DFT results

Task: estimate the B3LYP-D4/C-PCM result for transition state 1 of the Si(NH2)2F-NHSiH3 + HF2⁻ reaction in water (Si-N cleavage, silicon nitride cluster model) (6 further explicit waters, etchant at 1 mol/L, associative path; at this point: Si-F forms).
Answer: Si–N_LG distance (LG: leaving group) 1.690 Å, absolute value of the imaginary frequency 71 cm^-1, r(Si–F, forming) 2.813 Å and angle between the incoming and leaving groups at the reaction center 81 deg

Q: What does HSE06 ΔSCF on r²SCAN+rVV10 geometries give for a C atom (in C2H6AlO; bonded to 2 H, C and Al) of the adsorbed product of the step O-AlEt2* + H2O → O-AlEt(OH)* + C2H6 (earlier: AlEt3 monomer binds at O-H and loses Et as C2H6) on hydroxylated α-Al2O3(0001) (15.3 bridging OH/nm²) (surface concentration Γ = 0.73 nm⁻²) (remark: not checked against measurements; the product may have lower forms)?
A: The ΔE_B(C 1s) with C bonded to 2 H, C and Al in gas-phase AlEt3 as zero is -1.49 eV.

Task: estimate the RPBE ΔSCF on r²SCAN+rVV10 geometries result for a C atom (bonded to 3 H, and to Rh of the surface) of intact adsorbed AlMe2Cl on bare Rh(111) (coverage 1.01 per nm²) (remark: its lab check passed, but had no case like this; partly dissociated, with a bond stretched by over 18%; at best metastable, as a reacted form is lower).
Answer: Fermi-referenced C 1s XPS binding energy calibrated to a single measured peak 283.60 eV

Q: What does rev-vdW-DF2 give for cyclo[CH(SiCl2)CHCHCHCH]* → Cp(ads) + SiCl2* on the Si-terminated (10-12) surface of NbSi2 (remark: this method missed its lab check)?
A: The intrinsic activation energy of the surface step, from the adsorbed reactant is 0.74 eV.

Q: What does r²SCAN+rVV10 give for HfI4 adsorbed on a full inhibitor layer of bis(dimethylamino)dimethylsilane (bound by SiMe2(NMe2)2 → SiC4H12N* + C2H6N*; 1.3 per nm²), less one molecule per cell, on bare W(110) (1.48 nm² cell)?
A: The shortest adsorbate–surface Hf–W distance (Hf of the adsorbate, W of the surface) is 2.79 Å, the height of the precursor Hf atom above the topmost heavy atom of the undisturbed layer is -1.3 Å and the Bader net charge of the adsorbate is -0.55 e.

Q: What does rev-vdW-DF2 give for dissociation of adsorbed CH3N(CH3)CH2CH2NCH3 into CH3N(CH3)CH2CHNCH3* and H* on Si-terminated CoSi2(111)?
A: The d(C–H) at the transition state for the bond being cleaved is 1.59 Å, the ν_imag of the transition state (magnitude, slab frozen) is 611 cm^-1, the Q_ads^TS (Bader, net) is -1.02 e and the zero-point energy correction to the forward activation energy is -0.20 eV.

Q: What does r²SCAN+rVV10 give for SiH4 adsorbed on hydrogen-passivated Si0.5Ge0.5(100)-(2×1) surface with a single H on every dimer atom (slab cell with a surface area of 1.22 nm²) (remark: one random arrangement of the alloy)?
A: The difference in cell dipole moment, after minus before adsorption (positive if its positive end points outward) is 0.01 e Å, the ZPE correction to the adsorption energy is 0.03 eV and the entropy change upon adsorption within the harmonic approximation, T = 250 °C, p = 1 bar is -103 J/(mol K).

Q: What does rev-vdW-DF2 give for O3 on the bare (010) surface of orthorhombic NiSi (Pnma, b the shortest lattice parameter) (0.89 intact molecules per nm²) (remark: not checked against measurements; may include a relaxation of the slab itself; the thin slab distorts; the surface is metastable, as it has a lower form; at best metastable, as a reacted form is lower in r2SCAN+rVV10)?
A: The adsorption energy, defined as E(adsorbate/surface) − E(surface) − E(free adsorbate) is -4.69 eV.